Compound & Space group & Case & Theory & Remark & Result \\
\hline
InGa2P2Sb & Imm2 & (010) surface, 8.2 Å film & optB88-vdW & doubtful: it includes the strain energy of another functional's geometry & surface energy 0.67 J/m2 \\
trigonal Ca$_2$CdO$_3$ & P$\bar{3}$m1 & (10$\bar{1}$0) facet, t$_{film}$ = 11.7 Å & LDA & - & electron affinity 2.85 eV \\
orthorhombic Fe$_3$RuCo$_2$Ni$_2$ & Fmm2 & - & RPA@PBEsol & doubtful: it includes the strain energy of another functional's geometry & formation energy 0.07 eV/atom \\
Ti4FeZn & P4/mmm & - & r²SCAN & - & density of states within about 0.4 eV of the Fermi level 0.731 states/eV per atom \\